{"formula": "NaGeP", "sg": "R3m", "case": "neutral P-site vacancy, supercell size: 48 atoms, reference: pure elements", "xc": "r²SCAN", "energy of formation [eV]": 2.58}
{"formula": "V2AuS4", "sg": "Imm2", "case": "(110) surface, 15.3 Å film", "xc": "r²SCAN", "average nearest-neighbor distance [Å]": 2.290, "geometric slab thickness excluding atomic radii [Å]": 14.58, "minimum interatomic distance [Å]": 2.141}